Simulation summary

1. Mg2NbN3 in C2/c, at 600 K: DFT-r2SCAN median group velocity vg of the heat carriers in the direction of maximum thermal conductivity 4.0 km s⁻¹, median relaxation time τ of the heat carriers in the direction of maximum thermal conductivity 9.2 ps
2. CdDyCsSe3 in Cmcm, temperature: 300 K: r2SCAN+rVV10 median group velocity vg of the heat carriers in the direction of maximum thermal conductivity 1.2 km s⁻¹, median relaxation time τ of the heat carriers in the direction of maximum thermal conductivity 9.1 ps